Simulation summary

Mg1 Pt1 Si1 (Pnma, orthorhombic) | r²SCAN | width of the hyperbolic energy window 0.00 eV | CIE 1976 a,b chroma 11 | CIELAB L* 81 | a* value 4 | CIE b* 11 | lowest plasma energy ħω_p over all polarisations 4.52 eV
AgGaTeSe (Pna21) | DD-RSH-CAM with spin-orbit coupling | computed bandgap 1.6 eV
Ho5 Mg3 S7 (P4/nmm, tetragonal) | a learned potential, on a structure that the potential relaxed and DFT didn't | MLIP-relaxed volume (no DFT relaxation) 19.80 Å3/atom | formation energy from a machine-learning potential on its own relaxed structure without DFT relaxation -1.911 eV per atom | MLIP energy above competing phases (MLIP-relaxed structure, no DFT relaxation) 61 meV per atom
Au1 Bi1 Pb1 (F-43m, cubic) | r²SCAN | decomposition energy ΔE$_d$ (compound minus competing phases) 28 meV per atom | electronic density of states at the Fermi level N(E$_F$) 0.34 per eV per atom